Computed values

## Si3N4, Na migration by the interstitial mechanism, β-phase, charge +1
r2SCAN results
remark: this method missed its lab check
migration barrier (along [0 0 1]): 0.01 eV

## Au in Fm-3m, Re migration by the vacancy mechanism, fcc, on Au's site, paired with a vacancy of Au
r2SCAN results
migration barrier (in all three dimensions): 1.21 eV
top of the highest hop in which the guest moves: 1.21 eV
activation energy of diffusion: 1.59 eV
vacancy formation energy: 0.46 eV
solute-vacancy binding energy (positive if they attract): 0.08 eV

## ZnTe, migration of the gallium interstitial, q = +1
HSE06 results
remark: this method missed its lab check
migration barrier (in all three dimensions): 1.23 eV

## Al in Fm-3m, W migration by the vacancy mechanism, fcc, on Al's site, paired with a vacancy of Al
r2SCAN results
migration barrier (in all three dimensions): 2.75 eV
top of the highest hop in which the guest moves: 2.75 eV
activation energy of diffusion: 3.43 eV
vacancy formation energy: 0.79 eV
solute-vacancy binding energy (positive if they attract): 0.10 eV

## monoclinic ZrO2, migration of the fluorine interstitial, q = -1
r2SCAN results
remark: The lowest form's or the saddle's largest moves, in the smaller cell and then in HSE06, add up to over 0.8 Å, so HSE06's value is less sure
migration barrier (within the (1 0 0) plane): 1.44 eV
upper bound on the migration barrier (in all three dimensions): 2.29 eV

## cubic BaNbO3, oxygen vacancy migration, path: the easiest
r2SCAN on a learned potential's paths results
migration barrier: 2.11 eV

## ordered zinc-blende SiGe, migration of the potassium interstitial, q = +1
HSE06 results
migration barrier (in all three dimensions): 1.52 eV

## zinc-blende BAs, migration of the indium interstitial, q = +1
HSE06 results
remark: In r2SCAN another form that isn't compact lies up to 0.4 eV below the one that the barrier counts from; this method missed its lab check
migration barrier (at least along [1 0 0]): 2.50 eV

## SnO2 in P42/mnm, Pt migration by the interstitial mechanism, rutile, charge +2
r2SCAN results
migration barrier (along [0 0 1]): 1.14 eV
upper bound on the migration barrier (in all three dimensions): 1.56 eV

## orthorhombic Si2N2O, migration of the chlorine interstitial, q = +1
r2SCAN results
remark: this method missed its lab check
migration barrier (along [0 0 1]): 0.76 eV

## polar orthorhombic HfO2, migration of the aluminum interstitial, q = +1
RPA+ on HSE06's orbitals results
remark: this method missed its lab check
migration barrier (along [0 0 1]): 2.12 eV

## hcp Ti, rhenium–vacancy pair moving on the titanium sublattice
r2SCAN results
migration barrier (within the (0 0 1) plane): 0.83 eV
top of the highest hop in which the guest moves: 0.83 eV
upper bound on the migration barrier (in all three dimensions): 0.92 eV
activation energy of diffusion: 2.91 eV
vacancy formation energy: 2.34 eV
solute-vacancy binding energy (positive if they attract): 0.26 eV

## 4H-SiC, boron–vacancy pair moving on the silicon sublattice, q = 0, unpaired electrons: 1
r2SCAN results
migration barrier (within the (0 0 1) plane): 6.41 eV
top of the highest hop in which the guest moves: 5.85 eV
upper bound on the migration barrier (in all three dimensions): 7.00 eV

## Ga2O3, Na migration by the interstitial mechanism, β-phase, charge +1
HSE06 results
remark: this method missed its lab check
migration barrier (along [0 1 0]): 0.37 eV

## monoclinic Hg2Ge2AsP3 in No. 5, migration of the mercury interstitial, ion charge: 2, path: the easiest
r2SCAN on a learned potential's paths results
migration barrier: 0.60 eV

## rutile GeO2, migration of the hydrogen interstitial, q = +1
RPA+ on r2SCAN's orbitals results
remark: this method missed its lab check
migration barrier (along [0 0 1]): 0.79 eV

## zircon-type ZrSiO4, nitrogen–vacancy pair moving on the oxygen sublattice, q = -1
RPA+ on HSE06's orbitals results
remark: At the highest saddle the closed shell isn't the lowest electronic state; this method missed its lab check
migration barrier (in all three dimensions): 4.08 eV

## garnet Y3Al5O12, migration of the carbon interstitial, q = +4
RPA+ on r2SCAN's orbitals results
remark: this method missed its lab check
migration barrier (in all three dimensions): 2.19 eV

## bulk 2H-MoS2, migration of the ruthenium interstitial, q = 0
r2SCAN results
remark: At the highest saddle the closed shell isn't the lowest electronic state; If the spin changes on the way, to 2 unpaired electrons, the barrier in r2SCAN could be as low as 0.87 eV; If the spin changes on the way, to 2 unpaired electrons, the barrier in HSE06 could be as low as 0.78 eV
migration barrier (within the (0 0 1) plane): 1.23 eV

## monoclinic PdP2 in No. 15, migration of the phosphorus interstitial, path: the easiest
r2SCAN on a learned potential's paths results
migration barrier: 0.97 eV

## θ-Al2O3, migration of the chromium interstitial, q = 0, unpaired electrons: 4
r2SCAN results
migration barrier (along [0 1 0]): 0.09 eV
upper bound on the migration barrier (within the (2 0 1) plane): 2.52 eV
upper bound on the migration barrier (in all three dimensions): 2.58 eV

## MgO, migration of the nickel interstitial, q = +2, unpaired electrons: 2
HSE06 results
migration barrier (in all three dimensions): 0.29 eV

## ZnO, nickel–vacancy pair moving on the zinc sublattice, q = -2, unpaired electrons: 2
RPA+ on HSE06's orbitals results
remark: this method missed its lab check
migration barrier (within the (0 0 1) plane): 1.03 eV

## diamond-cubic C, migration of the potassium interstitial, q = +1
HSE06 results
migration barrier (in all three dimensions): 2.62 eV